DFT results

Calculations on a parallel bilayer of Bi2Se3 on InSe in AbbA BcAbC stacking (sites lettered from the bottom, anions in capitals, strained to a common lattice) with rev-vdW-DF2 (remark: not checked against measurements; sensitive to the choice of valence shells) yield an interlayer spacing between the facing atomic planes of 2.895 Å.

With r2SCAN+rVV10, we obtain for a parallel bilayer of boron phosphide on MoS2 in AbA Bc stacking (sites lettered from the bottom, anions in capitals, strained to a common lattice) (remark: not checked against measurements) an interlayer spacing between the facing atomic planes of 3.368 Å, an electrostatic potential step (vacuum above minus below) of 197.4 mV, an interlayer shear mode of rigid layers of 28.5 cm-1, an interlayer breathing mode of rigid layers of 57.5 cm-1 and an electron transfer from the lower layer to the upper of -8.13 ×10¹² cm⁻².

Calculations on an AbBcA BaCcB-stacked α-In2Se3 bilayer with the fourfold-coordinated sides facing outward (at +4% biaxial strain, sites lettered from the bottom, anions in capitals) with DFT (LDA) (remark: not checked against measurements; rough, as the gap is nearly or fully closed) yield an interlayer spacing between the facing atomic planes of 2.653 Å, an electrostatic potential step (vacuum above minus below) of 41.2 mV, an interlayer shear mode of rigid layers of 15.5 cm-1, an interlayer breathing mode of rigid layers of 25.0 cm-1 and a mean electrostatic potential at the upper layer's atoms minus the lower's of 43.0 mV.

Calculations on an R-stacked bilayer of trigonal prismatic MoS2 with the top-layer anions directly above the bottom-layer metal atoms (at +1% biaxial strain, sites lettered from the bottom, anions in capitals) with rev-vdW-DF2 (remark: not checked against measurements; sensitive to the choice of valence shells) yield an interlayer spacing between the facing atomic planes of 3.003 Å.

Calculations on bilayer PtSe2 stacked AbC AcB with one layer rotated in plane by 180° (under a vertical pressure of 8 GPa, sites lettered from the bottom, anions in capitals) with rev-vdW-DF2 (remark: not checked against measurements; sensitive to the choice of valence shells) yield an interlayer spacing between the facing atomic planes of 2.306 Å.

With DFT (LDA), we obtain for a bilayer of α-In2Se3-type Ga2S3 (fourfold side down) in AbBcA BcCaB stacking (sites lettered from the bottom, anions in capitals) (remark: not checked against measurements) an interlayer spacing between the facing atomic planes of 2.959 Å, an electrostatic potential step (vacuum above minus below) of -2929.3 mV, an interlayer shear mode of rigid layers of 17.4 cm-1 and an interlayer breathing mode of rigid layers of 27.2 cm-1.

With optB86b-vdW, we obtain for the AbA BaB configuration of single-layer MoSSe atop single-layer WSe2 with the S face of the S-Mo-Se sandwich in contact (sites lettered from the bottom, anions in capitals, strained to a common lattice) (remark: not checked against measurements; sensitive to the choice of valence shells) an interlayer spacing between the facing atomic planes of 3.105 Å.

With r2SCAN+rVV10, we obtain for an antiparallel bilayer of WSe2 in AbA BaB stacking (sites lettered from the bottom, anions in capitals) an interlayer spacing between the facing atomic planes of 3.266 Å, an interlayer shear mode of rigid layers of 14.9 cm-1 and an interlayer breathing mode of rigid layers of 25.9 cm-1.

Calculations on a bilayer of WSSe (S-W-Se from the bottom) in AbA BaB stacking (sites lettered from the bottom, anions in capitals) with rev-vdW-DF2 (remark: not checked against measurements; sensitive to the choice of valence shells) yield an interlayer spacing between the facing atomic planes of 3.115 Å.

Calculations on a 0°-aligned BN/BN bilayer (bottom layer Ab, top layer Bc) (at -1% biaxial strain, sites lettered from the bottom, anions in capitals) with r2SCAN+rVV10 (remark: not checked against measurements) yield an interlayer spacing between the facing atomic planes of 3.290 Å, an electrostatic potential step (vacuum above minus below) of 109.5 mV, an interlayer shear mode of rigid layers of 35.8 cm-1, an interlayer breathing mode of rigid layers of 87.8 cm-1, a mean electrostatic potential at the upper layer's atoms minus the lower's of 107.2 mV and an electron transfer from the lower layer to the upper of -2.86 ×10¹² cm⁻².

With optB86b-vdW, we obtain for bilayer SnS2 stacked AbC AcB with one layer rotated in plane by 180° (at +2% biaxial strain, sites lettered from the bottom, anions in capitals) (remark: not checked against measurements; sensitive to the choice of valence shells) an interlayer spacing between the facing atomic planes of 2.892 Å.

With DFT (LDA), we obtain for an antiparallel bilayer of SnSe2 in AbC AcB stacking (at +2% biaxial strain, sites lettered from the bottom, anions in capitals) (remark: not checked against measurements) an interlayer spacing between the facing atomic planes of 2.611 Å, an electrostatic potential step (vacuum above minus below) of 49.7 mV, an interlayer shear mode of rigid layers of 23.2 cm-1, an interlayer breathing mode of rigid layers of 33.3 cm-1 and a mean electrostatic potential at the upper layer's atoms minus the lower's of 55.9 mV.

With rev-vdW-DF2, we obtain for bilayer HfSe2 stacked AbC AcB with one layer rotated in plane by 180° (under a vertical pressure of 8 GPa, sites lettered from the bottom, anions in capitals) (remark: not checked against measurements; sensitive to the choice of valence shells) an interlayer spacing between the facing atomic planes of 2.568 Å.

Calculations on 1L PtS2 on 1L HfS2 with parallel alignment and AbC-AbC stacking order (sites lettered from the bottom, anions in capitals, strained to a common lattice) with r2SCAN+rVV10 (remark: not checked against measurements) yield an interlayer spacing between the facing atomic planes of 2.933 Å, an electrostatic potential step (vacuum above minus below) of -97.7 mV, an interlayer shear mode of rigid layers of 19.0 cm-1, an interlayer breathing mode of rigid layers of 30.0 cm-1 and an electron transfer from the lower layer to the upper of 3.44 ×10¹² cm⁻².

With rev-vdW-DF2, we obtain for a bilayer of MoSSe (S-Mo-Se from the bottom) in AbA BcB stacking (sites lettered from the bottom, anions in capitals) (remark: not checked against measurements; sensitive to the choice of valence shells) an interlayer spacing between the facing atomic planes of 3.060 Å.

Calculations on a bilayer of WSSe (Se-W-S from the bottom) on MoSSe (S-Mo-Se from the bottom) in AbA BaB stacking (sites lettered from the bottom, anions in capitals, strained to a common lattice) with rev-vdW-DF2 (remark: not checked against measurements; sensitive to the choice of valence shells) yield an interlayer spacing between the facing atomic planes of 3.195 Å.

With DFT (LDA), we obtain for an R-stacked bilayer of trigonal prismatic MoSe2 with the top-layer anions directly above the bottom-layer metal atoms (sites lettered from the bottom, anions in capitals) (remark: not checked against measurements) an interlayer spacing between the facing atomic planes of 3.037 Å, an electrostatic potential step (vacuum above minus below) of -69.6 mV, an interlayer shear mode of rigid layers of 20.1 cm-1, an interlayer breathing mode of rigid layers of 30.4 cm-1, a splitting of the top two valence bands at K of 78 meV and a mean electrostatic potential at the upper layer's atoms minus the lower's of -65.8 mV.

With DFT (LDA), we obtain for the MoSSe/MoSe2 heterobilayer with AbA BcB stacking (top layer S-Mo-Se from the bottom up) (sites lettered from the bottom, anions in capitals, strained to a common lattice) (remark: not checked against measurements) an interlayer spacing between the facing atomic planes of 2.904 Å, an electrostatic potential step (vacuum above minus below) of 490.5 mV, an interlayer shear mode of rigid layers of 23.4 cm-1 and an interlayer breathing mode of rigid layers of 33.4 cm-1.

With rev-vdW-DF2, we obtain for a bilayer of H-WSTe (S-W-Te from the bottom) on MoSe2 in AbA BaB stacking (sites lettered from the bottom, anions in capitals, strained to a common lattice) (remark: not checked against measurements; sensitive to the choice of valence shells) an interlayer spacing between the facing atomic planes of 3.100 Å.

With DFT (LDA), we obtain for an antiparallel bilayer of SnS2 on H-MoTe2 in AbA BaC stacking (sites lettered from the bottom, anions in capitals, strained to a common lattice) (remark: not checked against measurements) an interlayer spacing between the facing atomic planes of 2.974 Å, an electrostatic potential step (vacuum above minus below) of -223.4 mV, an interlayer shear mode of rigid layers of 23.0 cm-1 and an interlayer breathing mode of rigid layers of 33.6 cm-1.

Calculations on bilayer ZrSe2 stacked AbC AcB with one layer rotated in plane by 180° (under a vertical pressure of 8 GPa, sites lettered from the bottom, anions in capitals) with r2SCAN+rVV10 (remark: not checked against measurements) yield an interlayer spacing between the facing atomic planes of 2.590 Å, an electrostatic potential step (vacuum above minus below) of 58.3 mV, an interlayer shear mode of rigid layers of 28.4 cm-1, an interlayer breathing mode of rigid layers of 65.5 cm-1, a mean electrostatic potential at the upper layer's atoms minus the lower's of 41.3 mV and an electron transfer from the lower layer to the upper of -1.44 ×10¹² cm⁻².

With DFT (LDA), we obtain for an antiparallel bilayer of HfS2 in AbC AcB stacking (at -2% biaxial strain, sites lettered from the bottom, anions in capitals) (remark: not checked against measurements) an interlayer spacing between the facing atomic planes of 2.876 Å, an electrostatic potential step (vacuum above minus below) of 97.1 mV, an interlayer shear mode of rigid layers of 13.2 cm-1, an interlayer breathing mode of rigid layers of 33.4 cm-1 and a mean electrostatic potential at the upper layer's atoms minus the lower's of 80.3 mV.

Calculations on bilayer PtS2 stacked AbC AcB with one layer rotated in plane by 180° (at -4% biaxial strain, sites lettered from the bottom, anions in capitals) with rev-vdW-DF2 (remark: not checked against measurements; sensitive to the choice of valence shells) yield an interlayer spacing between the facing atomic planes of 2.928 Å.

With rev-vdW-DF2, we obtain for R-type (parallel) bilayer InSe with the stacking sequence AbbA BccB (at -1% biaxial strain, sites lettered from the bottom, anions in capitals) (remark: not checked against measurements; sensitive to the choice of valence shells) an interlayer spacing between the facing atomic planes of 3.030 Å.